{"compound": "hydroxylated hexagonal La2O3(0001), with 10.0 OH per nm²", "system": "surface O atom (bonded to H and 2 La, and to Ta of the adsorbate; donating an H bond to O; 0.1 Å below the adsorbate-free surface's top heavy atom) beside the adsorbed product of the step O-H* + O-Ta(NMe2)4* → (O)2Ta(NMe2)3* + HNMe2 (earlier: Ta(NMe2)5 binds at O-H and loses NMe2 as HNMe2), coverage 0.83 per nm²", "method": "r2SCAN ΔSCF on r2SCAN+rVV10 geometries", "remark": "its lab check passed, but had no case like this; one of several forms of this termination; the surface is metastable, as it has a lower form; the substrate's O line converged slowly; the product may have lower forms", "initial-state contribution to the O 1s core-level shift relative to the substrate peak [eV]": 1.45}